formula  system  method  product-state length of the new Si-H bond [Å]
Si(100)-(2×1), with one H on each dimer atom  etch step (*Ge)(*Si)(*SiH)SiH + H(g) → (*Ge)(*SiH)SiH2 + *Si• (H• breaking the Si-Si back bond; Ge in place of one of the site's Si neighbours), 1.18 nm² cell  r2SCAN+rVV10  1.50